Calculated properties

When the (01-1) surface of AgPdF6 (space group P-1) (ending in F over F and F, from the bulk band edges) is calculated with HSE, the ionization potential (IP) is 9.36 eV.